{"formula": "hydroxylated α-cristobalite SiO2(101) with 4.9 single silanols per nm²", "case": "etch step (*O)3SiF + HF(g) → (*O)2SiF2 + *OH (HF breaking the Si-O back bond), cell area 1.63 nm²", "xc": "r2SCAN+rVV10", "bond length of the newly formed Si–F bond in the product state [Å]": 1.58, "bond length of the newly formed O–H bond in the product state [Å]": 0.96}
{"formula": "amorphous Si3N4 substrate covered with NH2 at 4.3 per nm² and NH at 4.3 per nm²", "case": "etch step (*N)3SiF + HF(g) + NH3(g) → (*N)2SiF2 + *NH + NH3(g) (HF breaking the Si-N back bond, with NH3 as the proton's relay), Si site with initial bond lengths Si-F 1.61 Å and Si-N 1.74, 1.74, 1.75 Å, breaking the 1.74 Å bond, 1.16 nm² cell", "xc": "r2SCAN+rVV10", "remark": "its edge-sharing tetrahedra may be unusually reactive; one patch of a glass that a learned potential made; one site of one small amorphous model; the surface is metastable, as it has a lower form", "d(Si–F) of the new bond in the product [Å]": 1.59, "d(N–H) of the new bond in the product [Å]": 1.02}
{"formula": "H-Si(100) surface (2×1, 1 H on each dimer atom)", "case": "etch step (*Si)2(*SiH)SiF + HF(g) → (*Si)2SiF2 + *SiH2 (HF breaking the Si-Si dimer bond; doped with As; As in place of a subsurface Si, two bonds from the site), in-plane cell area of 1.18 nm²", "xc": "r2SCAN+rVV10", "remark": "a state is metallic, and so sensitive to the k-mesh; for very heavy doping, and the dopant's effect is uncertain by about 0.1 eV", "d(Si–F) of the new bond in the product [Å]": 1.60, "d(Si–H) of the new bond in the product [Å]": 1.48}